First-principles data

SiO<sub>2</sub>(101) surface in the α-cristobalite phase with a silanol number of 4.9 OH/nm² (single silanols), etch step (*O)2Si(OH)2 + H2O(g) → (*O)Si(OH)3 + *OH (H2O breaking the Si-O back bond; once the site has reacted with 1 H2O), computational cell spanning 1.63 nm² in the surface plane / rev-vdW-DF2//r2SCAN+rVV10 (remark: not checked against measurements) / pre-reaction adsorption energy (negative = favorable): -0.71 eV / energy change on forming the product from the separated reactants: -0.16 eV / ΔE<sub>rxn</sub> (separated reactants → product, best site found): -0.31 eV
amorphous In-Ga-Zn oxide (In:Ga:Zn = 1:3:2), O atom (bonded to 2 In, 1 Ga and 1 Zn; 3.05 Å from the defect) at interstitial H (charge -1; as H on metal; nearest metals In at 1.7 Å, Zn at 1.9 Å, Ga at 2.3 Å, Ga at 2.9 Å and In at 3.3 Å) / LAK on r2SCAN geometries (remark: such values missed their lab check; a learned potential made the glass; usually not the lowest form at this charge) / ¹⁷O quadrupole coupling constant (C_Q): 4.02 MHz
reaction Al(EtCp)(CH3)2* → Al(EtCp)(CH3)* + CH3* on Al-terminated RuAl(100) / harmonic transition-state theory on RPBE//rev-vdW-DF2 / 200 °C forward rate constant, log10(k/s⁻¹): 4.6 / 300 °C forward rate constant, log10(k/s⁻¹): 6.1 / 400 °C forward rate constant, log10(k/s⁻¹): 7.3 / log10 of the reverse rate constant in s⁻¹ at 300 °C, per site at unit coverages: 7.0 / log10 of the fraction of gas-phase collisions with the surface that lead to reaction at 300 °C: -11.8
gaseous Ta(NEtMe), name: (ethylmethylamido)tantalum / CCSD(T)//ωB97X-D3(BJ) (remark: not checked against measurements) / VEA: 0.19 eV / electron affinity (adiabatic): 0.28 eV / anion VDE: 0.34 eV